Simulation summary

Q: What does HSE06 give for Sn_Hf–V_O in m-hafnium oxide (charge -1, spin 1/2, on the O site with 3 Hf at a mean 2.08 Å, about C1 symmetry, nucleus: Hf with 6 O at 2.03 to 2.24 Å, 3.0 Å from the atom with the most spin) (remark: the isotropic part lacks core polarization)?
A: The isotropic component of the ¹⁷⁷Hf hyperfine tensor is 52.1 MHz and the ¹⁷⁷Hf anisotropic hyperfine parameter b (A∥ = a + 2b) is 7.68 MHz.